Computed values

rhombohedral Tl2O in No. 166, neutral copper in an interstitial position, calculated in a cell of 24 atoms by rVV10 → calculated ε(lowest unoccupied) − ε(highest occupied) 0.000 eV
monoclinic In7GaAs6Sb2 in No. 6, neutral indium vacancy defect (site 2 of 7), calculated in a cell of 32 atoms by HSE06 (remark: doubtful: the moment doesn't fit the electron count, so bands are partly filled on this k-mesh) → calculated ε(lowest unoccupied) − ε(highest occupied) 0.000 eV, net magnetic moment of the simulation cell (spin only) 0.502 μ_B, largest atomic spin magnetic moment 0.122 μ_B
monoclinic SrZrGe2O7 in No. 5, germanium-site aluminum, sublattice concentration 1/6 by LC-ωPBE → calculated ε(lowest unoccupied) − ε(highest occupied) 7.980 eV, net magnetic moment of the simulation cell (spin only) 1 μ_B, largest atomic spin magnetic moment 0.791 μ_B
orthorhombic CsB3H8 in No. 63, boron-site carbon (5-fold site), sublattice concentration 1/18 by HSEsol → calculated ε(lowest unoccupied) − ε(highest occupied) 2.450 eV, net magnetic moment of the simulation cell (spin only) 1 μ_B, largest atomic spin magnetic moment 0.087 μ_B
tetragonal ordered NbGa1.5Al1.5 in No. 115, neutral gallium vacancy defect (site 3 of 3), calculated in a cell of 32 atoms by HSE06 → calculated ε(lowest unoccupied) − ε(highest occupied) 0.000 eV
MgVO3 in Cmcm by DD-r²SCANH → calculated ε(lowest unoccupied) − ε(highest occupied) 5.560 eV, largest atomic spin magnetic moment 0.814 μ_B
Ag2HgSnTe4 in I-42m, In substituting for Hg, 1 in 4 by vdW-DF3-opt2 → calculated ε(lowest unoccupied) − ε(highest occupied) 0.000 eV
tetragonal ordered Cd0.5Hg0.5Te in No. 122 by PBEsol → calculated ε(lowest unoccupied) − ε(highest occupied) 0.000 eV
orthorhombic AgFeF4 in No. 63, iron-site ruthenium, sublattice concentration 1/6 by HSE06 (remark: not the ground state) → calculated ε(lowest unoccupied) − ε(highest occupied) 1.815 eV, net magnetic moment of the simulation cell (spin only) 26 μ_B, largest atomic spin magnetic moment 4.253 μ_B
triclinic ordered MoS0.25Te1.75 in No. 1, neutral molybdenum vacancy defect (site 4 of 4), calculated in a cell of 24 atoms by rVV10 → calculated ε(lowest unoccupied) − ε(highest occupied) 0.000 eV
monoclinic Mo4S3Se2Te3 in No. 6, selenium-site phosphorus (site 2 of 2), sublattice concentration 1/4 by LDA → calculated ε(lowest unoccupied) − ε(highest occupied) 0.000 eV
ZnIn2SnAs4 in I-42m, Au substituting for Zn, 1 in 4 by HSE06 → calculated ε(lowest unoccupied) − ε(highest occupied) 0.000 eV